a single Co adatom on Ti(0001) under 3% of biaxial tension by PBEsol (remark: the same calculation in r2SCAN+rVV10 missed its lab check on metal adatoms; functionals disagree on its spin; one such structure, met by chance) -> atomic adsorption energy with respect to the isolated atom, once incorporated into or reconstructing the surface -6.218 eV